[r2SCAN0] AlSnF5 (P212121): calculated Eg (direct) = 7.03 eV, density ρ = 4.24 g/cm³, E_compound − E_competing phases = 19 meV atom⁻¹
[HSE] RaCu2SnTe4 (P3121): calculated Eg (direct) = 1.14 eV
[HSE] Ca2AlTaO6 (P21/c): calculated Eg (direct) = 5.97 eV
[HSE] RuBeSi (I4mm): calculated Eg (direct) = 1.33 eV
[HSE] Cl2O (Imm2): calculated Eg (direct) = 2.17 eV
[r²SCAN] Ir2SnSb4Te (Pnnm): calculated Eg (direct) = 0.43 eV
[r2SCAN+rVV10] Pt5Hf4GeS20 (C2/m): calculated Eg (direct) = 1.46 eV
[HSE] scandium aluminate (P63mc): calculated Eg (direct) = 6.15 eV
[HSE] K6Mg3As4S12 (I-43d): calculated Eg (direct) = 3.21 eV, density ρ = 2.35 g/cm³, E_compound − E_competing phases = 131 meV atom⁻¹
[HSE] Mg2MoO4 (Fd-3m): calculated Eg (direct) = 2.60 eV
[HSE] NaTlO2 (R-3m): calculated Eg (direct) = 1.95 eV
[HSE] La6TeO12 (R-3): calculated Eg (direct) = 4.72 eV
[HSE] Rb3Mo2N5 (R-3c), non-spin-polarized: calculated Eg (direct) = 2.23 eV, density ρ = 3.74 g/cm³
[HSE] ordered K0.5Na0.5SbSeS (P1): calculated Eg (direct) = 1.54 eV, calculated electronic band gap Eg with SOC included = 1.49 eV
[HSE] Sr4HfSb4 (P-43n): calculated Eg (direct) = 1.79 eV
[HSE] NOF3 (R3m): calculated Eg (direct) = 8.02 eV